Calculated properties

formula & space group & functional & C44 [GPa] & Poisson's ratio (Voigt–Reuss–Hill average) & polycrystalline longitudinal sound velocity [km s⁻¹] & transverse sound velocity v$_t$ of the polycrystalline aggregate [km s⁻¹] & elastic Debye temperature θ$_D$ [K] \\
\hline
Nb4ZnSnC2 & P-6m2 & PET-OMat-S (machine-learned potential) & 90.33 & 0.265 & 5.762 & 3.259 & 433.3 \\